MS-PBEl predicts that orthorhombic Mn6GeGa (Amm2, #38) (remark: doubtful: it includes the strain energy of another functional's geometry) has a formation energy from the elements of -0.07 eV atom⁻¹. HSE06 predicts that trigonal IrMgP (P31m, #157) has a D(E) averaged from about 0.4 eV below to about 0.4 eV above E_F of 0.159 states/eV per atom.